- ZrNbCoSi2 (space group I-4m2): r2SCAN bulk modulus B0 160 GPa
- Fe4Pt3Mn (space group Pmmm): MACE-MPA-0 (machine-learned potential) bulk modulus B0 171 GPa
- TiGaH6 (space group R-3m): LDA bulk modulus B0 120 GPa
- Li2LaYS4 (space group I-4m2): PBEsol bulk modulus B0 53 GPa
- TiPt2Al (space group P4/mmm): EAM (force field) (remark: doubtful: it relaxed to a cell whose proportions differ from the given one's by over 8%) bulk modulus B0 180 GPa
- cubic Li2S: PBEsol+D3(BJ) bulk modulus B0 47 GPa; vs experiment: bulk modulus 52 GPa
- Mn3Co2IrSi6 (space group C2/m): r2SCAN bulk modulus B0 256 GPa
- Cd2Au2AsSb (space group P3m1): MACE-MPA-0 (machine-learned potential) bulk modulus B0 62 GPa
- ordered Sn0.5Ge1.5C3 (space group I-4m2): GFN1-xTB (tight binding) bulk modulus B0 194 GPa
- TaV2Ni6Mg3 (space group Cmmm): PET-OMat-S (machine-learned potential) bulk modulus B0 121 GPa
- In2Al3As4Sb (space group Imm2): PET-OMat-S (machine-learned potential) bulk modulus B0 55 GPa
- W5RuNi2 (space group P-4m2): PET-OMat-S (machine-learned potential) bulk modulus B0 274 GPa